DFT results

Q: What does r²SCAN+rVV10 give for F substituting for O (next to 2 Cu) in LuCuO3 in Pnma (1 in 24)?
A: The total magnetic moment per cell is 0.996 μB and the maximum local spin moment is 0.259 μB.

Q: What does mBEEF give for nickel on the iridium site (NiIr) in cubic Hf2MnIr in Fm-3m, No. 225 (on 1 of 8 sublattice sites) (remark: doubtful)?
A: The total magnetic moment per cell is 1.828 μB and the maximum local spin moment is 0.949 μB.